Computed values

formula & space group & method & shear modulus μ [GPa] & Young's modulus [GPa] \\
\hline
O4 Te1 Zn1 & P4/m & DFT (PBEsol) & 29 & 77 \\
Ga3 Ti1 & Pm-3m & DFT (r2SCAN) & 26 & 72 \\
Ca2 Li1 S3 Se1 Y1 & Pnma & DFT (r2SCAN) & 34 & 82 \\
Be1 Co2 Si1 & Fm-3m & DFT (PBEsol) & 147 & 368 \\
In1 Nd2 Ni2 & Immm & DFT (r2SCAN) & 27 & 72 \\
Mo5 Pt1 Ta6 & Immm & DFT (r2SCAN) & 107 & 280 \\
Zr5TiMo12O47Se & P1 & r2SCAN+rVV10 & 18 & 44 \\
Au1 O4 P1 & P4/n & r2SCAN+D4 & 31 & 72 \\
Cu1 Sb1 Sc1 & P6_3mc & DFT (PBEsol) & 49 & 125 \\
Al1 Ba1 La1 O6 Ti1 & P4mm & DFT (r2SCAN) & 120 & 298 \\
Al1 Pt2 Sr2 & Immm & DFT (PBEsol) & 33 & 86 \\
Cs1 Sc16 Te20 & P-6m2 & DFT (PBEsol) & 11 & 28 \\